{"compound": "N on O's site with added H near the interface of amorphous HfO2 on amorphous In3GaZn2O8", "system": "0.5 Å into the amorphous In3GaZn2O8 from interface 1", "method": "HISS", "remark": "one site in one model; shallow levels aren't counted; the passivant doesn't stay bonded at the defect; includes a wider rearrangement of the stack; a more oxidized form may be more stable", "preferred charge state for a Fermi level at the valence band top of amorphous In3GaZn2O8 [e]": 6, "q at EF = E_CBM of amorphous In3GaZn2O8 [e]": 0.00}